Calculated properties

crystal  case  functional  remark  result
pristine (010) facet of Pnma NiSi (smallest lattice constant b)  surface Ni atom (bonded to 4 Si, and to C and In of the adsorbate; 0.4 Å above the adsorbate-free surface's top heavy atom) beside intact adsorbed InMe3, adsorbate coverage of 0.89 per nm²  r²SCAN+rVV10  the thin slab distorts; the surface is metastable, as it has a lower form; partly dissociated, with a bond stretched by over 18%; at best metastable, as a reacted form is lower  shortest Ni-Si bond distance 2.24 Å; longest Ni–Si bond length 2.40 Å; Ni(surface)-C(adsorbate) bond distance 2.04 Å; Ni(surface)-In(adsorbate) bond distance 2.72 Å
free-standing α-Al2O3(11-20) slab (corundum, R-3c) with 4 cation layers  indices in the a, b, c = 4.8, 4.8, 13.0 Å setting, adsorbate-free  r²SCAN+rVV10  not checked against measurements  surface stress along the 5.12 Å cell edge (tensile positive) 0.45 N/m; surface stress τ transverse to the 5.12 Å unit-cell edge (τ > 0 tensile) 3.33 N/m; magnitude of the surface stress fxy (x along the 5.12 Å cell edge) 1.29 N/m